Simulation summary

N-vacancy defect near the interface between SiO₂ and GaN(11̄00) (6.2 Å into the GaN from interface 1, total charge +2, reaction: H in the N vacancy → the vacancy + H on a nearby anion) was studied in HISS (remark: one path at one site in one model; not checked against measurements), where its energy of the final state relative to the initial state equals 1.33 eV.